1. halite-structure MgO with 1 Ti at Mg sites plus 1 Mg vacancy, 16 formula units per cell, lowest arrangement found, stress-free, space group I4/mmm: r2SCAN+rVV10 (remark: not checked against measurements) average bond length dav of Mg 2.089 Å, minimum Mg bond distance d_min 1.965 Å, effective CN of Mg atoms 5.9, maximum displacement of magnesium atoms from their ideal sites 0.11 Å, average bond length dav of Ti 1.967 Å, minimum Ti bond distance d_min 1.922 Å